PBE run on ordered Ga₀.₄Al₀.₆As in No. 160, -4.5% biaxial strain in the (10-10) plane, other dimensions held finished: hole effective mass (harmonic mean over directions) = 0.187 mₑ, energy relative to the unstrained structure = 53.57 meV atom⁻¹, mean in-plane stress σ∥ (positive = tensile) = -8.796 GPa
PBE run on ordered Si₀.₅Sn₀.₅ in No. 156, -0.5% biaxial strain in the (0001) plane (remark: doubtful: the gap is so narrow that the bands may be inverted) finished: hole effective mass (harmonic mean over directions) = 0.075 mₑ
PBE+D3(BJ) run on Sb2SeTe2, sheet finished: hole effective mass (harmonic mean over directions) = 0.234 mₑ
PBE run on ordered GeS₀.₅Se₀.₅ in No. 11, -1.6% uniaxial strain along [100] finished: hole effective mass (harmonic mean over directions) = 0.412 mₑ
PBE+D3(BJ) run on ordered GaSe₀.₂₅S₀.₇₅ in No. 156, +1.2% biaxial strain in the (0001) plane finished: hole effective mass (harmonic mean over directions) = 0.319 mₑ, energy relative to the unstrained structure = 2.249 meV atom⁻¹, mean in-plane stress σ∥ (positive = tensile) = 1.457 GPa
r2SCAN run on ZrSi₃O₈ in No. 143, at 1.5 GPa (remark: doubtful) finished: hole effective mass (harmonic mean over directions) = 2.467 mₑ
PBEsol run on perovskite lanthanum lutetium oxide finished: hole effective mass (harmonic mean over directions) = 1.033 mₑ
revPBE run on Al3PAs2 in Imm2 finished: hole effective mass (harmonic mean over directions) = 0.284 mₑ
PBEsol run on PdZnP₄ in No. 7, -2% uniaxial strain along [001] finished: hole effective mass (harmonic mean over directions) = 0.565 mₑ, energy relative to the unstrained structure = 2.965 meV atom⁻¹, uniaxial stress (tension positive) = -2.758 GPa
LDA run on LiPO₂ in No. 156 finished: hole effective mass (harmonic mean over directions) = 0.491 mₑ
PBEsol run on calcite-type gallium orthoborate in No. 167, +3% biaxial strain in the (10-10) plane (remark: doubtful) finished: hole effective mass (harmonic mean over directions) = 1.587 mₑ
PBEsol run on Al4PAs3 in Pmm2 (remark: doubtful) finished: hole effective mass (harmonic mean over directions) = 0.280 mₑ